{"compound": "hydroxylated α-cristobalite SiO2(101) (single silanols, 4.9 OH/nm²)", "system": "reaction O-ZnCl* + H2O → O-Zn(OH)* + HCl (co-reactant's ligand exchange; following O-H* + ZnCl2 → O-ZnCl* + HCl; the grafted Zn is bonded to one O and one OH of the surface), 1.63 nm² surface cell", "method": "r2SCAN+rVV10", "remark": "not checked against measurements", "initial-state adsorption energy ΔE_ads (negative if energetically favourable) [eV]": -1.06, "reaction energy from separated reactants to separated products [eV]": 0.82, "energy of reaction ΔEr at the most favourable site studied (reactants and products both separated) [eV]": 0.70, "relative energy of the adsorbed product state before desorption (separated reactants = 0) [eV]": 0.35, "desorption energy of the gas-phase product [eV]": 0.47}
{"compound": "Ge(100)-(2×1), with one I on each dimer atom", "system": "etch step (*Ge)2(*GeI)GeI + HCl(g) → (*Ge)2GeICl + *GeHI (HCl breaking the Ge-Ge dimer bond), 1.28 nm² cell", "method": "HSE06-D3(BJ)//r2SCAN+rVV10", "remark": "not checked against measurements", "binding energy of the reactant to the surface (negative if bound) [eV]": -0.24, "ΔE_rxn from isolated reactants to product [eV]": 0.97}
{"compound": "(2×1) Si(001) at zero adsorbate coverage", "system": "reaction AlCl3(g) → AlCl2* + Cl* (dissociative adsorption; the two halves go to the two atoms of one dimer) at whichever two nearby dimer atoms give the lowest path (bare Si and bare Si), 2.36 nm² surface cell", "method": "r2SCAN+rVV10", "remark": "not checked against measurements", "initial-state adsorption energy ΔE_ads (negative if energetically favourable) [eV]": -2.17, "reaction energy ΔEr with respect to the isolated reactants [eV]": -1.96, "ΔE from isolated reactants to the product in its lowest-energy configuration found [eV]": -2.30}
{"compound": "clean InAs(001)-β2(2×4)", "system": "reaction In(CH3)3(g) → In(CH3)2* + CH3* (dissociative adsorption) at the two atoms of one dimer (bare As and bare As), top-dimer site, 2.96 nm² simulation cell", "method": "RPBE//r2SCAN+rVV10", "remark": "not checked against measurements", "binding energy before reaction (negative if bound) [eV]": 0.14, "energy of reaction, from isolated reactants to product [eV]": -0.57}
{"compound": "β-Si3N4(0001) with 6.0 NH2 and 6.0 NH per nm²", "system": "reaction B-N-H* + Ti(NMe2)4 → B-N-Ti(NMe2)3* + HNMe2 (next cycle's ligand exchange; following N-H* + BCl3 → N-BCl2* + HCl and then N-BCl2* + NH3 → N-BCl(NH2)* + HCl and then N-BCl(NH2)* + NH3 → N-B(NH2)2* + HCl; the grafted B is bonded to one NH of the surface), 1.50 nm² cell", "method": "HSE06-D3(BJ)//r2SCAN+rVV10", "remark": "not checked against measurements", "initial-state adsorption energy ΔE_ads (negative if energetically favourable) [eV]": -0.77, "reaction energy from separated reactants to separated products [eV]": -0.57, "relative energy of the adsorbed product state before desorption (separated reactants = 0) [eV]": -1.03, "desorption energy of the gas-phase product [eV]": 0.46}
{"compound": "bare alpha-Al2O3(0001)", "system": "ligand transfer O* + BF3 → O-BF2* + F*, which hands F to a top Al atom (originally bonded to 3 O), surface unit cell of 1.37 nm²", "method": "r2SCAN+rVV10", "remark": "not checked against measurements", "initial-state adsorption energy E_ads (negative values indicate binding) [eV]": -1.79}
{"compound": "H-terminated Si0.5Ge0.5(100)-(2×1) with one H per dimer atom", "system": "etch step (*Ge)2(*GeH)Si(OH) + H2O(g) → (*Ge)2Si(OH)2 + *GeH2 (H2O breaking the Si-Ge dimer bond), at the silicon atom that originally has one 1.66 Å Si-O bond and 2.39, 2.39 and 2.46 Å Si-Ge bonds, losing the 2.46 Å bond, 1.22 nm² per cell", "method": "HSE06-D3(BJ)//r2SCAN+rVV10 with a ωB97M-V cluster correction", "remark": "not checked against measurements; one random arrangement of the alloy", "binding energy of the reactant to the surface (negative if bound) [eV]": -0.48}